Compound & Symmetry & Theory & Remark & Result \\
\hline
SrBiSe3 & P212121 & r²SCAN+rVV10 & - & d$_{NN}$(Se–Se) 2.44 Å; Bi–Se nearest-neighbor distance 2.66 Å; Sr–Se nearest-neighbor distance 3.07 Å \\
PuMnBa$_2$O$_6$ & Fm-3m, No. 225 & r²SCAN+U & - & average volume per atom 15 Å3/atom \\
HfZr2Ni & Cmcm & r2SCAN & - & V$_{zz}$(Hf) 0.66 ×10²¹ V/m²; Hf quadrupolar asymmetry parameter η$_Q$ 0.39; magnitude of C$_Q$(Hf) 53.7 MHz; frequency of the uppermost Hf NQR line 11.3 MHz; V$_{zz}$(Zr) -4.11 ×10²¹ V/m²; Zr quadrupolar asymmetry parameter η$_Q$ 0.23 \\
Y4CuS3 & Cmmm & r2SCAN & - & n(Y 4d) per atom summed over filled states 2.2; n(Cu 3d) per atom summed over filled states 9.7; occupied Cu 3d band center relative to the Fermi level -3.37 eV; n(S 3p) per atom summed over filled states 4.7; occupied S 3p band center relative to the Fermi level -5.07 eV \\
Ti$_2$MnBa$_3$O$_8$ & P-3m1, No. 164 & r²SCAN+U & - & Weiss temperature 3.1 K \\
Rh$_4$MnLa$_2$As$_3$ & P-4m2, No. 115 & HSE06 & - & calculated bandgap energy 0.0 eV \\
Ir$_3$Co & Pmm2, No. 25 & HSE06 & - & calculated bandgap energy 0.0 eV \\
PtSc$_2$S & Cmcm, No. 63 & r2SCAN & - & λ$_{dip}$ (reflectance) 680 nm; reflectance at the dip 33 % \\
Sn$_4$AuNi$_3$La$_2$ & P-4m2, No. 115 & r2SCAN & - & imaginary part of the interband dielectric function at 3 eV 10; imaginary part of the interband dielectric function at 5 eV 8.2 \\
PaGaS$_4$ & I4$_1$/amd, No. 141 & r2SCAN & - & average volume per atom 24 Å3/atom \\
Ta$_3$Zr$_3$N & Fd-3m, No. 227 & r2SCAN & metallic, and in good metals electrons carry most of the heat & B/G 2.87; speed of sound (longitudinal) 4.63 km/s; transverse wave speed c$_T$ 2.26 km/s; average sound velocity 2.53 km/s; Debye temperature (Θ$_D$) 288 K; minimum lattice thermal conductivity κ$_{min}$ 0.74 W/mK \\
C$_8$H$_{20}$Br$_4$N$_2$Pb & P2$_1$/c, No. 14 & r²SCAN shifted to the HSE06 gap + SOC & - & calculated blueshift of the absorption onset from the bandgap 0.00 eV; absorption threshold for vertical transitions at α = 10 μm⁻¹ 3.51 eV; α$_{direct}$ at λ = 589 nm 0.00 per μm; ideal solar conversion efficiency of a 0.5 micron thick PV cell without phonon-assisted absorption 11.1 % \\